First-principles data

| Compound | Symmetry | System | Method | Remark | Result |
|---|---|---|---|---|---|
| Hf2FeIr2CuGa2 | P-4m2 | Zr substituting for Hf, 25% Zr | HSE | - | mean density of states in a window of roughly ±0.4 eV centred on EF 0.353 states/eV per atom; near-EF spin polarization 34.25 %; net spin magnetization integrated over the cell 4.729 μ_B; largest atomic spin magnetic moment 2.798 μ_B |
| Al₇Ag₅ | Pm | point defect Au_Ag (site 1 of 4), 1 in 10 | GGA-PBEsol | doubtful | mean density of states in a window of roughly ±0.4 eV centred on EF 0.271 states/eV per atom |
| Pd₉Zr₂Mg | P4/mmm | neutral point defect Zr_Pd (site 3 of 4), 24-atom cell | HISS | - | mean density of states in a window of roughly ±0.4 eV centred on EF 0.318 states/eV per atom |
| L12 Pt₃Ti | Pm-3m | - | optB88-vdW | - | mean density of states in a window of roughly ±0.4 eV centred on EF 0.801 states/eV per atom |
| BaMoO3 | P63/mmc | Sc substituting for Mo, 1 in 8 | BEEF-vdW | - | mean density of states in a window of roughly ±0.4 eV centred on EF 0.395 states/eV per atom |
| GaMnLa₂O₆ | R-3 | - | PBEsol+U | - | mean density of states in a window of roughly ±0.4 eV centred on EF 0.164 states/eV per atom; near-EF spin polarization 100 %; largest atomic spin magnetic moment 3.951 μ_B |
| Ga₂Mn₂Se₅ | - | two-dimensional structure | HSE | not the ground state | mean density of states in a window of roughly ±0.4 eV centred on EF 0.019 states/eV per atom; largest atomic spin magnetic moment 4.615 μ_B |
| Al₄CuAg₅ | Pm | point defect Au_Ag (site 4 of 5), 1 in 20 | DFT-LDA | - | mean density of states in a window of roughly ±0.4 eV centred on EF 0.264 states/eV per atom |
| Zr2Ti3CrN6 | C2/m | neutral Cr-on-Zr antisite, 24-atom cell | TM | - | mean density of states in a window of roughly ±0.4 eV centred on EF 0.406 states/eV per atom; near-EF spin polarization -10.43 %; net spin magnetization integrated over the cell 5.23 μ_B; largest atomic spin magnetic moment 2.164 μ_B |
| Nb₄Ta | I4/m | point defect Ti_Ta, 1 in 5 | r2SCAN+SOC | - | mean density of states in a window of roughly ±0.4 eV centred on EF 1.370 states/eV per atom |
| CrV₃Zr₂ | R-3m | - | HSEsol | - | mean density of states in a window of roughly ±0.4 eV centred on EF 0.768 states/eV per atom |
| MoTi₂C₃ | Pnma | - | GGA-PBEsol | - | mean density of states in a window of roughly ±0.4 eV centred on EF 0.350 states/eV per atom |
| Ni₅V₄ | I4/mmm | point defect Cu_Ni (next to 8 Ni and 4 V), 1 in 15 | r²SCAN | - | mean density of states in a window of roughly ±0.4 eV centred on EF 1.104 states/eV per atom |
| Al₃GaRh₄ | P4/mmm | point defect Au_Rh, 1 in 16 | r2SCAN+SOC | - | mean density of states in a window of roughly ±0.4 eV centred on EF 0.425 states/eV per atom |
| La2Co3NiSi4 | C222 | - | HISS | - | mean density of states in a window of roughly ±0.4 eV centred on EF 0.287 states/eV per atom; near-EF spin polarization -1.66 %; largest atomic spin magnetic moment 1.887 μ_B |
| Ga₄PtRu₃ | R-3m | neutral point defect V_Pt, 32-atom cell | HSE | - | mean density of states in a window of roughly ±0.4 eV centred on EF 0.249 states/eV per atom |
| YMg₂Sr | P4/mmm | neutral point defect V_Sr, 32-atom cell | r2SCAN+SOC | - | mean density of states in a window of roughly ±0.4 eV centred on EF 0.904 states/eV per atom |
| Ca5Mg | P-6m2 | Ag substituting for Mg, 1 in 4 | DFT-LDA | - | mean density of states in a window of roughly ±0.4 eV centred on EF 1.238 states/eV per atom |
| PtRhRu₃ | P3m1 | - | HSE | - | mean density of states in a window of roughly ±0.4 eV centred on EF 0.785 states/eV per atom |
| TaGe | P2₁3 | - | rMS-RPBEl | - | mean density of states in a window of roughly ±0.4 eV centred on EF 0.375 states/eV per atom |
| Mo₆NbTa | P4/mmm | point defect W_Nb, 1 in 4 | mBEEF | - | mean density of states in a window of roughly ±0.4 eV centred on EF 0.493 states/eV per atom |
| Co₈Nb₂TaTi | P-4m2 | point defect Sc_Nb, 1 in 4 | MS0 | - | mean density of states in a window of roughly ±0.4 eV centred on EF 0.801 states/eV per atom; near-EF spin polarization 26.82 %; largest atomic spin magnetic moment 1.107 μ_B |
| HfRh2Ga | P4/mmm | - | r²SCAN | - | mean density of states in a window of roughly ±0.4 eV centred on EF 0.447 states/eV per atom |
| Zn₂Cu₂La | I4/mmm | point defect Mn_Cu, 1 in 10 | r²SCAN | - | mean density of states in a window of roughly ±0.4 eV centred on EF 0.657 states/eV per atom; near-EF spin polarization -6.20 %; net spin magnetization integrated over the cell 3.015 μ_B; largest atomic spin magnetic moment 3.905 μ_B |
| ZrHfCN | P3m1 | neutral point defect V_Zr (next to 3 C and 3 N), 32-atom cell | HSE | - | mean density of states in a window of roughly ±0.4 eV centred on EF 0.229 states/eV per atom |
| Pt₅ScAs | P4/mmm | - | vdW-DF3-opt1 | doubtful: the average over energy may be far from the value at the Fermi level itself, and can even change the other way | mean density of states in a window of roughly ±0.4 eV centred on EF 0.257 states/eV per atom |
| InBP2 | R3m | S substituting for P (next to 3 B), 6.25% S | GGA-PBEsol | doubtful: the cells may differ in a second way, such as a distortion that only some of them made, so their differences needn't come from the stated change | mean density of states in a window of roughly ±0.4 eV centred on EF 0.145 states/eV per atom |
| Zn₃AgLa₄ | P4/mmm | point defect Sc_La (next to 4 Ag, 6 La and 4 Zn), 1 in 16 | HSE | - | mean density of states in a window of roughly ±0.4 eV centred on EF 0.779 states/eV per atom |
| Ni₄PdV | F-43m | - | HSE | - | mean density of states in a window of roughly ±0.4 eV centred on EF 0.558 states/eV per atom |
| NiY₂Ge₃ | P6/mmm | - | r²SCAN | - | mean density of states in a window of roughly ±0.4 eV centred on EF 0.353 states/eV per atom |
| Al₇Rh₂Ru₅ | P2/m | - | AM05 | - | mean density of states in a window of roughly ±0.4 eV centred on EF 0.617 states/eV per atom |
| MgCd8 | I4/mmm | - | HSE | - | mean density of states in a window of roughly ±0.4 eV centred on EF 0.327 states/eV per atom |